{"formula": "CeCoSi2", "sg": "Cmcm", "xc": "DFT (r2SCAN)", "remark": "the magnetic order is undecided", "max. atomic moment [μB]": 0.35, "magnetisation μ0M [T]": 0.00, "absolute spin polarisation at the Fermi level [%]": 0.0, "energy advantage of parallel spin alignment over the best alternative arrangement [meV per magnetic atom]": -2}